DFT results

At the HSE06 level, a (110)-oriented slab of SrLa4Ag5 (about 8 Å thick, with Au for the outermost Ag) shows a theoretical band gap of 0.00 eV.
At the PBEsol+D3(BJ) level, a (100)-oriented surface of RbAu2PSe4 (space group I222, #23) (12.8 Å film) shows a theoretical band gap of 1.75 eV.
According to HSEsol+SOC, a (001)-oriented slab of Y2PtSi (about 7 Å thick (on the ordered crystal's own axes)) has a theoretical band gap of 0.00 eV.
At the PET-OMAD-S (machine-learned potential) level, Ag at the Al position (11-fold site) in Cu2Al3 (space group P-3m1, #164) (1 in 18) shows a ΔE_sub of -0.32 eV.
At the HSE06 level, FeIr4Al3 (space group P4/mmm, #123) shows a density of electronic states g(E) within roughly 0.4 eV on either side of the Fermi level of 0.289 states/eV per atom, a degree of spin polarisation around EF of -14.99 % and a largest single-site spin moment (m_max) of 3.725 Bohr magnetons.
At the DD-r2SCANH level, Ca5MgS6 (space group C2/m, #12) shows a theoretical widest band gap in the vicinity of the Fermi level of 4.292 eV and a theoretical gap between the highest occupied and lowest unoccupied levels of 4.292 eV.
According to HSE06, the (100) surface of Ti2Al3 (space group I4/mmm) (7.0 Å film) has a theoretical band gap of 0.00 eV.
At the HSE06 level, the (100) surface of SrB2C2 (space group P4/mbm) (5.4 Å film) (remark: doubtful: it includes the strain energy of another functional's geometry) shows a specific surface energy of 2.03 J/m².